Calculated properties

Within hybrid DFT (HSE06), MgZn2PBr3 in Pm is found to have a calculated smallest direct gap of 2.812 eV.
Within hybrid DFT (HSE06), hexagonal ZnS is found to have a calculated smallest direct gap of 3.350 eV. Measurements on ZnS (P63mc) find a band gap of 3.91 eV (2H, 2 K, gap at Gamma).
MgCdZn5S7 in R3m was studied in DFT (r2SCAN), where its calculated smallest direct gap equals 2.329 eV.
Within MGGAC, Cd5S4Se in R3m (at 8 GPa) is found to have a calculated smallest direct gap of 1.999 eV.
Within hybrid DFT (HSE06), Ag2CdHfSe2Te2 in Fmm2 is found to have a calculated smallest direct gap of 1.708 eV and a hole conductivity effective mass (directional harmonic mean) of 0.634 m0.
Within hybrid DFT (HSE06), AgGaTe2O8 in C2/m (remark: doubtful: it relaxed to a cell whose proportions differ from the given one's by over 8%) is found to have a calculated smallest direct gap of 2.181 eV.
K2NaAs in F-43m was studied in DFT (r2SCAN), where its calculated smallest direct gap equals 1.194 eV.
Within hybrid DFT (HSE06), Cd2PbS2Te in Imm2 (at the lattice parameters of Cd2HgS2Te) is found to have a calculated smallest direct gap of 2.057 eV.